Within rVV10, ZrPt<sub>3</sub>S<sub>4</sub>Se<sub>4</sub> (space group P3m1, no. 156) (remark: doubtful: the cell and its end members may not have kept one structure) is found to have an alloy formation enthalpy from the P3m1 parent compounds PtSSe and ZrSSe of 65.11 meV/atom.